First-principles data

BiSbGa₂Te₆ (P1) | PBE+D3(BJ) | a-axis length 4.252 Å | unit cell dimension b 6.992 Å | cell parameter along the c axis 11.12 Å
Zr₆NiTe₂ (P-62m) | GGA-PBE | a-axis length 7.732 Å | cell parameter along the c axis 3.708 Å | ρ 7.450 g/cm3 | average nearest-neighbour interatomic distance 2.826 Å | mean separation ⟨d⟩ between nickel and its 6 closest neighbors 2.620 Å
SiSe2 (Ibam), B substituting for Si, 12.5% B | PBE+D3(BJ) | a-axis length 5.589 Å | unit cell dimension b 9.708 Å | cell parameter along the c axis 5.781 Å | avg. dopant–NN distance (4 neighbors) 2.080 Å | atomic volume change ΔΩ/Ω0 -2.802 %
Mg₂ZnO₃ (P3m1), Al_Mg (site 3 of 4), 25% Al doping | r²SCAN | a-axis length 3.273 Å | cell parameter along the c axis 15.37 Å | avg. dopant–NN distance (4 neighbors) 1.909 Å | atomic volume change ΔΩ/Ω0 0.717 %
HfZrFe4 (P-6m2) | GGA-PBEsol | a-axis length 4.877 Å | cell parameter along the c axis 7.953 Å | ρ 9.995 g/cm3 | average nearest-neighbour interatomic distance 2.570 Å | mean separation ⟨d⟩ between hafnium and its 16 closest neighbors 2.889 Å
B₃N₂P (P3m1), S_N (site 2 of 2), 1 out of 8 | r²SCAN | a-axis length 2.843 Å | cell parameter along the c axis 7.030 Å | avg. dopant–NN distance (4 neighbors) 1.916 Å | atomic volume change ΔΩ/Ω0 5.939 %
α-bismuth | GGA-PBE | a-axis length 4.583 Å | cell parameter along the c axis 12.16 Å; vs experimental value: a = 4.55, c = 11.862 Å (rhombohedral)
NiCuAl (P3m1) | GGA-PBE | a-axis length 2.685 Å | cell parameter along the c axis 6.039 Å | ρ 6.570 g/cm3 | average nearest-neighbour interatomic distance 2.491 Å | minimum atomic pair distance r_min 2.457 Å
SrTaO₃ (R-3m) | r²SCAN | a-axis length 5.700 Å | cell parameter along the c axis 6.984 Å | ρ 8.024 g/cm3 | average nearest-neighbour interatomic distance 2.183 Å | mean separation ⟨d⟩ between tantalum and its 6 closest neighbors 2.016 Å
Mg4GaBi (R-3m), Pb substituting for Bi, 25% Pb | GGA-PBEsol | a-axis length 4.671 Å | cell parameter along the c axis 23.43 Å | avg. dopant–NN distance (8 neighbors) 2.944 Å | atomic volume change ΔΩ/Ω0 -0.617 %
Al₃B₅As₈ (Cm), Si_B (site 1 of 5), 10% Si doping | r²SCAN | a-axis length 12.83 Å | unit cell dimension b 3.614 Å | cell parameter along the c axis 12.31 Å | avg. dopant–NN distance (4 neighbors) 2.326 Å | atomic volume change ΔΩ/Ω0 2.607 %
indium antimonide | GGA-PBE | a-axis length 6.640 Å; vs experimental value: a = 6.49 Å (zincblende, 298 K)